[r2SCAN+rVV10//rev-vdW-DF2] Ni(CH2CHCH2)(CH2CHCH)(ads) → Ni(CH2CHCH2)(ads) + CH2CHCH(ads) on Ni2Al3(10-11) with Al termination (remark: this method puts whole depositions too far uphill): ΔE_r (each adsorbed species calculated separately) = -0.06 eV
[RPBE//rev-vdW-DF2] the reaction (Cp)* → cyclo[CCHCHCHCH]* + H* on Si-terminated HfSi(210) (axes b < c < a) (remark: not checked against measurements): ΔE_r (each adsorbed species calculated separately) = 0.35 eV